Computed values

[DFT (PBE)] IrCo2Ni (P21/m), (100) surface, 10.3 Å film: total magnetic moment per atom = 1.20 μB per atom